First-principles data

At the SevenNet-0 (machine-learned potential) level, Mo3W2 (space group C2/m) (uniaxially strained by -0.75% along [100]) shows an E_strain of 0.243 meV atom⁻¹ and a stress along the uniaxial loading direction (positive for tension) of -0.701 GPa. At the r2SCAN+D3(BJ)-ATM level, AlGaSc2O6 (space group Cm) (uniaxially strained by -3% along [010]) shows an E_strain of 9.827 meV atom⁻¹ and a stress along the uniaxial loading direction (positive for tension) of -9.817 GPa. According to DFT-PBEsol, In3GaSbBi3 (space group Pmm2) (uniaxial [100] strain of +1%, laterally clamped) has an E_strain of 0.659 meV atom⁻¹ and a stress along the uniaxial loading direction (positive for tension) of 0.705 GPa. According to DFT-PBE, SnGeSi4 (space group P3m1) (uniaxially strained by -0.75% along [1-100]) has an E_strain of 0.510 meV atom⁻¹ and a stress along the uniaxial loading direction (positive for tension) of -0.935 GPa. According to DFT-PBE, Pt2PbS2Te (space group P-4m2) (+1.6% biaxial strain parallel to (100)) has an E_strain of 4.135 meV atom⁻¹ and a mean biaxial stress (tension positive) of 1.616 GPa. At the PET-MAD-S 1.6+D3(BJ) (machine-learned potential) level, BaSrTi2O6 (space group P4mm) (-1.6% biaxial strain in the (001) plane) shows an E_strain of 6.871 meV atom⁻¹ and a mean biaxial stress (tension positive) of -5.684 GPa. At the PET-OMAD-S (machine-learned potential) level, K2S3 (space group Cmc2_1) (-1.5% biaxial strain parallel to (001)) shows an E_strain of 1.700 meV atom⁻¹ and a mean biaxial stress (tension positive) of -0.689 GPa. At the PET-OMat-S+D3(BJ) (machine-learned potential) level, Al2AsSb (space group P3m1) (uniaxial [0001] strain of +2%, laterally clamped) shows an E_strain of 3.951 meV atom⁻¹ and a stress along the uniaxial loading direction (positive for tension) of 2.402 GPa. At the revPBE level, TiSiO4 (space group Cmmm) (uniaxially strained by +1.5% along [001]) shows an E_strain of 2.635 meV atom⁻¹ and a stress along the uniaxial loading direction (positive for tension) of 5.984 GPa. At the MACE-MPA-0 (machine-learned potential) level, BiTiSc2O6 (space group R3) (+0.8% biaxial strain parallel to (11-20)) shows an E_strain of 0.925 meV atom⁻¹ and a mean biaxial stress (tension positive) of 1.449 GPa. At the DFT (LDA) level, Ag3BO3 (space group R32) (uniaxially strained by +2.4% along [0001]) shows an E_strain of 1.230 meV atom⁻¹ and a stress along the uniaxial loading direction (positive for tension) of 1.238 GPa. At the MACE-MPA-0 (machine-learned potential) level, GaAlAsBi (space group I2_12_12_1) ((001) plane strained biaxially by +2%, remaining dimensions unchanged) shows an E_strain of 7.213 meV atom⁻¹ and a mean biaxial stress (tension positive) of 1.957 GPa. According to SevenNet-0 (machine-learned potential), tetragonal TiBaO3 (space group P4mm) (uniaxially strained by -4.5% along [001]) has an E_strain of 5.032 meV atom⁻¹ and a stress along the uniaxial loading direction (positive for tension) of -2.971 GPa. At the DFT-PBEsol level, PbSiGe2 (space group P-4m2) (+2.4% uniaxial strain along [100]) shows an E_strain of 3.314 meV atom⁻¹ and a stress along the uniaxial loading direction (positive for tension) of 1.704 GPa. At the MACE-MPA-0 (machine-learned potential) level, Sc2InGaN4 (space group I4/mmm) (+3% biaxial strain in the (001) plane, other dimensions held) shows an E_strain of 24.90 meV atom⁻¹ and a mean biaxial stress (tension positive) of 10.63 GPa. At the SevenNet-l3i5 (machine-learned potential) level, a sheet of Sb2Ge3O9 (+0.5% uniaxial strain in its plane, at right angles to a shortest lattice vector) shows an E_strain of 0.037 meV atom⁻¹ and a σ_2D (uniaxial, tensile positive) of 0.082 N/m.